At the the Bethe-Salpeter equation (on r²SCAN's bands, from HSE06's gap) level, CuAlBr4 [P-42c] (gap: HSE06) shows an energy of the lowest optically active exciton (with E_g from HSE06) of 3.36 eV.